Simulation summary

The neutral oxygen vacancy (V(O)) (site 4 of 8) in Ba4FeNiO8 (space group Pc) (28-atom supercell) was studied in GGA-PBEsol, where its density of states within about 0.4 eV of the Fermi level equals 0.272 states/eV per atom, its spin polarisation near the Fermi level equals -15.56 %, its net spin moment of the cell equals 13.29 μB and its largest spin moment on one atom equals 2.884 μB.

Within GGA-PBEsol, a (11-20)-oriented PtNiAl3 surface (space group P3m1) (4.1-Å-thick slab) is found to have a surface energy of 1.72 J/m².